Simulation summary

Task: estimate the DFT (PBEsol) result for L21 InPd2Sc.
Answer: bulk modulus B_0 137 GPa

Q: What does HSEsol give for wurtzite ZnS (space group P63mc)?
A: The computed band gap is 3.41 eV.
Experimentally, it has a band gap of 3.91 eV (2H, 2 K, gap at Gamma).

Task: estimate the DFT (PBEsol) result for trigonal In2CuAu (space group P-3m1).
Answer: ρ_0λ averaged over transport directions 8.449 10⁻¹⁶ Ω m², basal-plane ρλ 8.393 10⁻¹⁶ Ω m², ρ_0 × λ (∥ c) 8.564 10⁻¹⁶ Ω m² and Poisson's ratio (Hill) 0.403

Q: What does PET-OMAD-S (machine-learned potential) give for tetragonal Ag2SrGe2 (space group I4/mmm) (remark: without LO-TO splitting)?
A: The top zone-centre optical mode is 228 cm^-1.